Computed values

ordered CdTe0.25Se0.75 (P-43m) was studied in B3LYP, where its net spin moment equals 0.00 μ_B/atom.
Within r²SCAN, Ta5W2 (I4/mmm) is found to have a net spin moment of 0.00 μ_B/atom.
CuFeO3 (R-3) was studied in PBE0, where its net spin moment equals 0.60 μ_B/atom.
Bi2CuFeO6 (P21/c) was studied in r²SCANh, where its net spin moment equals 0.30 μ_B/atom.
ordered Sc0.25In0.75N (Cm) was studied in r²SCAN, where its net spin moment equals 0.00 μ_B/atom.
SmNi4As2 (P42/mnm) was studied in r²SCAN (remark: 4f moments left out), where its net spin moment equals 0.00 μ_B/atom.
Y8C3N (R-3m) was studied in r²SCAN+rVV10, where its net spin moment equals 0.11 μ_B/atom.
Hg4Se3S (P-43m) was studied in r²SCAN+rVV10, where its net spin moment equals 0.00 μ_B/atom.
Within r²SCAN, HfZr5N6 (C2/m) is found to have a net spin moment of 0.00 μ_B/atom.
LiCdBO3 (P-1) was studied in rev-vdW-DF2, where its net spin moment equals 0.00 μ_B/atom.
titanium trisulfide (P21/m) was studied in r²SCAN+D4, where its net spin moment equals 0.00 μ_B/atom.
Nd2Cu2Hg (P4/mbm) was studied in r²SCAN (remark: 4f moments left out), where its net spin moment equals 0.00 μ_B/atom.
Ta2Se (P63/mmc) was studied in r²SCAN+rVV10, where its net spin moment equals 0.00 μ_B/atom.
Within r²SCAN, Co4Pd3 (I4/mmm) is found to have a net spin moment of 1.24 μ_B/atom.
Within r²SCAN, Mg2Rh3P (P4132) is found to have a net spin moment of 0.00 μ_B/atom.
Within r²SCAN+rVV10, Sr2Mg(BO3)2 (C2/m) is found to have a net spin moment of 0.00 μ_B/atom.
Hf2BN (Cmcm) was studied in r²SCAN, where its net spin moment equals 0.00 μ_B/atom.
Ni2ZrGe (Pnma) was studied in r²SCAN, where its net spin moment equals 0.00 μ_B/atom.
Within r²SCAN, delafossite silver nickelate (R-3m) (remark: the magnetic order is undecided) is found to have a net spin moment of 0.25 μ_B/atom.
Within r²SCAN, LiMgH3 (R3c) is found to have a net spin moment of 0.00 μ_B/atom.
Within r²SCAN, Fe3Ag (Pm-3m) is found to have a net spin moment of 2.16 μ_B/atom.
Within r²SCAN, Cs2HfTe3O12 (R-3m) is found to have a net spin moment of 0.00 μ_B/atom.
CsK(ClO4)2 (P21/m) was studied in r²SCAN, where its net spin moment equals 0.00 μ_B/atom.
Within r²SCAN+D4, ScSe5 (Cmcm) is found to have a net spin moment of 0.00 μ_B/atom.
Within r²SCAN, BaPtGe (P213) is found to have a net spin moment of 0.00 μ_B/atom.
CaBr2·2H2O (Pbcn) was studied in r²SCAN+rVV10, where its net spin moment equals 0.00 μ_B/atom.
Within PBEsol, YCuIn2 (I4/mmm) is found to have a net spin moment of 0.00 μ_B/atom.
Within r²SCAN, 2H-niobium diselenide (remark: the magnetic order is undecided) is found to have a net spin moment of 0.30 μ_B/atom.
Within rev-vdW-DF2, HfSeI (P42/mmc) is found to have a net spin moment of 0.00 μ_B/atom.
Within r²SCAN, Hf5C4N (C2/m) is found to have a net spin moment of 0.00 μ_B/atom.
Within r²SCAN, Gd6C3Cl5 (C2/m) (remark: the magnetic order is undecided) is found to have a net spin moment of 0.00 μ_B/atom.
Within r²SCAN, chalcopyrite Ga2AsP (I-42d) is found to have a net spin moment of 0.00 μ_B/atom.